DFT results

| Formula | System | Functional | Remark | Result |
|---|---|---|---|---|
| Ge dangling bond (backed by two Si and one Ge) with added NH2 near the interface of SiO2 on relaxed Si0.25Ge0.75(001) | 1.4 Å into the Si0.25Ge0.75 from interface 1 | DFT (r2SCAN) | one site in one model; the site was built around H, so may be tight; a lower structure may be missing; the passivant also bonds to other atoms; its depth differs with its charge; not checked against measurements | passivation reaction energy (negative = exothermic) with N$_{2}$ and H$_{2}$ molecules as reservoirs, E$_{F}$ at mid-gap of Si$_{0.25}$Ge$_{0.75}$ -1.24 eV; passivation energy using NH$_{3}$, liberating 1/2 H$_{2}$, negative when exothermic, with E$_{F}$ at gap centre of Si$_{0.25}$Ge$_{0.75}$ -0.25 eV |
| near-interface O vacancy with added NH, for a-SiO$_{2}$ on a-InGaZnO$_{4}$ | 3.3 Å into the amorphous InGaZnO4 from interface 1 | hybrid DFT (HSE06) | one site in one model; includes a wider rearrangement of the stack; a lower structure may be missing; the passivant doesn't stay bonded at the defect; an unsure charge correction; its depth differs with its charge; not checked against measurements | passivation reaction energy, atom exchange with N$_{2}$ and H$_{2}$ molecules, negative for an exothermic reaction, with the Fermi level at mid-gap of amorphous InGaZnO$_{4}$ 0.98 eV; passivation reaction energy (negative if exothermic) from NH$_{3}$, releasing H$_{2}$, Fermi level at mid-gap of amorphous InGaZnO$_{4}$ 2.10 eV |
| O vacancy with added NH near the interface of HfO2/SiO2 on Si(001) | 0.1 Å into the amorphous SiO2 from interface 1, the upper (001) face of Si against SiO2 | hybrid DFT (HSE06) | one site in one model; not checked against measurements | passivation reaction energy (exothermic negative), exchanging atoms with N$_{2}$ and H$_{2}$ gas molecules, Fermi level at mid-gap of silicon -1.76 eV; passivation reaction energy (negative if exothermic) from NH$_{3}$, releasing H$_{2}$, Fermi level at mid-gap of Si -0.65 eV |